DFT results

| Compound | Symmetry | Method | V/N [Å^3/atom] |
|---|---|---|---|
| RuBi | Pnma, #62 | DFT (PBEsol) | 20.1 |